Computed values

With r²SCAN, we obtain for tetragonal Pd5CdP [P4/mmm, no. 123] (in the unit cell of Pd5GaP) a phonon contribution to the basal-plane electrical resistivity at 300 K of 9.934 μΩ-cm, a phonon-limited resistivity along the c axis at 300 K of 8.373 μΩ-cm, an e-ph coupling constant of 0.189 and an electron mean free path (EMFP) at 300 K of 17.16 nm. With r²SCAN, we obtain for Y3PtAl3Si2 [P-62m] a phonon contribution to the basal-plane electrical resistivity at 300 K of 56.69 μΩ-cm, a phonon-limited resistivity along the c axis at 300 K of 77.77 μΩ-cm, an e-ph coupling constant of 0.683 and an electron mean free path (EMFP) at 300 K of 4.717 nm. Calculations on tetragonal Mg2Pt4Pd2B [I4/mmm, no. 139] with r²SCAN yield a phonon contribution to the basal-plane electrical resistivity at 300 K of 13.63 μΩ-cm, a phonon-limited resistivity along the c axis at 300 K of 14.12 μΩ-cm, an e-ph coupling constant of 0.189 and an electron mean free path (EMFP) at 300 K of 15.94 nm. With r²SCAN, we obtain for tetragonal CaLaRh2 [P4/mmm, no. 123] a phonon contribution to the basal-plane electrical resistivity at 300 K of 15.88 μΩ-cm, a phonon-limited resistivity along the c axis at 300 K of 12.98 μΩ-cm, an e-ph coupling constant of 0.314 and an electron mean free path (EMFP) at 300 K of 9.587 nm.